Computed values

Task: estimate the r2SCAN on HSE06 geometries result for a vacancy of Si next to interstitial H in Si2N2O in Cmc21 (charge -2, spin 1/2, about C1 symmetry, nucleus: H with 1 O at 1.01 Å, part of the defect, 2.55 Å from the atom with the most spin).
Answer: isotropic component of the ¹H hyperfine tensor 0.10 MHz, ¹H anisotropic hyperfine constant b (A∥ = a + 2b) 3.41 MHz and net unpaired spin inside the atomic Voronoi polyhedron 0.001 electrons